Computed values

## orthorhombic ordered Nb₂Se₀.₅S₀.₅ (Imma, orthorhombic)
DFT-LDA results
calculated electronic band gap: 0.00 eV

## rhombohedral As1 F6 Ge6 N1 O8 (R3, rhombohedral)
HSE06 hybrid DFT results
calculated electronic band gap: 3.53 eV

## AgCuZn2 (I-4m2), (100) surface, 7.4 Å film
r2SCAN+SOC results
calculated electronic band gap: 0.00 eV

## (001) monoclinic Co1 Mg4 surface (C2/c, monoclinic), 11.7 Å film
HISS results
calculated electronic band gap: 0.00 eV